{"formula": "amorphous-phase GeS₂", "case": "reaction Ge-S + NH3 → Ge-NH2 + H-S of one molecule with one Ge-S bond, representative scissile bond of 2.22 Å, attacked Ge center 4-fold coordinated by S, departing S 2-fold by Ge with a bond angle of 100°", "xc": "r²SCAN on r²SCAN+rVV10 geometries", "remark": "barely checked against measurements; a learned potential made the glass; other bonds change too; probably about 0.2 eV too low, to judge by coupled cluster on molecules; the highest of 2 saddles", "transition-state energy (relative to the free gas and the empty glass) [eV]": 1.35}
{"formula": "Al₃Nb", "sg": "I4/mmm", "case": "Au in solid solution, chemical-potential range limited by precipitation of the pure elements or by vacancies forming spontaneously, without other compounds as competing phases", "xc": "optB86b-vdW on r²SCAN geometries", "remark": "the same calculation in r2SCAN missed its lab check", "equilibrium activation energy of diffusion by Al vacancies, from its most stable site (Nb-rich) [eV]": 3.30, "equilibrium activation energy of diffusion by Al vacancies, from its most stable site (Al-rich) [eV]": 3.91}
{"formula": "TiSi₂", "sg": "Cmcm", "case": "one N atom captured by the Ti monovacancy, nitrogen with 3 Si and 1 Ti in its coordination shell", "xc": "DFT (r2SCAN)", "Bader charge of N [e]": -2.30, "Bader volume of N [Å³]": 13.0}
{"formula": "Pt(111) clean surface", "case": "reaction F* + BF2* → BF3 (ligand's removal by a reducing agent's fragment; following BF3 → BF2* + F*; the grafted B is bonded to one Pt of the surface), lateral cell area of 1.07 nm²", "xc": "rev-vdW-DF2//r²SCAN+rVV10", "remark": "not checked against measurements; its electronic state is in doubt; the saddle may be that of another motion", "activation barrier [eV]": 0.18, "reverse barrier (from the adsorbed products) [eV]": 1.49, "overall barrier (largest rise from any state to a later one, desorption included) [eV]": 0.18}
{"formula": "MgZnO2", "sg": "Pmc21", "case": "Sn on Mg's site, an ordered alloy", "xc": "DFT (r2SCAN)", "distance from the Sn atom to its nearest neighbour, O (charge 0) [Å]": 2.13, "displacement of the Sn atom from the lattice site (charge 0) [Å]": 0.15}
{"formula": "cubic SrTiO3", "sg": "Pm-3m", "case": "Ce on Sr's site", "xc": "G₀W₀@r²SCAN + r²SCAN relaxation energies", "remark": "less sure for a partly filled d or f shell; the host's gap is unsure; a doubtful quasiparticle; not converged with the cell's size; not checked against measurements", "transition level above valence band (+2/+1) [eV]": 1.56}
{"formula": "Cl-exchanged α-cristobalite SiO₂(101) (initially 4.9 single silanols per nm², 1.2 OH per nm² replaced by Cl)", "case": "A = 1.63 nm² per surface cell", "xc": "HSE06//r²SCAN+rVV10", "highest occupied level of the slab's upper half (relative to vacuum) [eV]": -9.22, "lowest unoccupied level of the slab's upper half (relative to vacuum) [eV]": -1.43}
{"formula": "CaO", "sg": "Fm3̄m", "case": "tensile loading in the [111] direction, uniaxial stress state", "xc": "DFT (r2SCAN)", "remark": "past the first instability in r2SCAN", "true tensile stress (at 50% tensile strain) [GPa]": 54.4}